Simulation summary

compound; symmetry; functional; result
−1%-strained H–Si(NH)–CH2–Si–OCH3 dimer configuration; -; Quantum ESPRESSO (PBE, equivalent core); "O(1s) core-electron binding energy shift 0.14 eV; Si 2p core-level shift of the left atom 0.76 eV"
Ac2Ba2CuGa3; Pmm2, #25; DFT (r2SCAN); magnetization M 0.00 μ_B/atom
La2BiO4Cl; P4/mmm; DFT (r2SCAN); "mass density 6.34 g cm⁻³; decomposition energy (negative if stable) 199 meV atom⁻¹; cohesive energy (E_coh) 5.54 eV/atom"
CdBr2; R-3m; hybrid DFT (HSE06); calculated direct gap Eg^dir 4.07 eV
F (CN = 3) next to 2 Sc atoms in HfO2 (t = 2.3 nm) on a SiO2 IL (tIL = 1 nm, dipole = +0.2 V); -; HSE06 trap levels in multiphonon rate equations with Poisson's equation; log₁₀ ΔVGS(th) (mV) -1.32
Y3Ni2PdBi3; Pmm2; r²SCAN+rVV10; "mass density 9.07 g cm⁻³; decomposition energy (negative if stable) 63 meV atom⁻¹; cohesive energy (E_coh) 4.68 eV/atom; Fermi-level density of states 0.11 per eV per atom"
In2O3: In2O3 with 1 N and 2 H added, in charge state −1, structure 90e1c2; -; our DFT code (PBEsol); ΔE vs. initial structure -3.52 eV
rock-salt scandium monobismuthide; -; r²SCAN+rVV10; "mass density 7.88 g cm⁻³; cohesive energy (E_coh) 4.24 eV/atom; Fermi-level density of states 0.16 per eV per atom"
SnS:Na,Sb ([Na] = 10^20.1 cm⁻³, [Sb] = 10^19.8 cm⁻³) grown at 375 °C with anion share 1; -; VASP (PBEsol with hybrid band edges); "log₁₀ of the valence-band hole concentration in cm⁻³ 19.80; acceptor level measured from the valence-band edge 0.00140 eV; log₁₀ solid solubility (cm⁻³) 20.12; solute supersaturation Δμ -0.00792 eV"
dihafnium selenide (10-10) surface; P6_3/mmc, #194; DFT (r2SCAN); surface energy per unit area 1.61 J/m^2
Th2PbN; P4/nmm; DFT (r2SCAN); mean atomic volume 25.8 Å³ per atom
I4TeTl2 (1 0 1) surface; I4/mmm, #139; r²SCAN+rVV10; "electron affinity (semilocal DFT) 4.05 eV; semilocal ionisation potential IP = E_vac − EV 5.31 eV"
GdNi3; R-3m, #166; DFT (r2SCAN); "mass density 9.70 g cm⁻³; decomposition energy (negative if stable) -6 meV atom⁻¹; cohesive energy (E_coh) 4.82 eV/atom; Fermi-level density of states 0.73 per eV per atom"
BaPt2B2C; I4/mmm; DFT (r2SCAN); formation energy from the elements -0.44 eV/atom
CdCu4HgS4; C2, #5; DFT (r2SCAN); formation energy from the elements -0.32 eV/atom
CuNaS2Zn; P3m1, #156; DFT (r2SCAN); magnetization M 0.00 μ_B/atom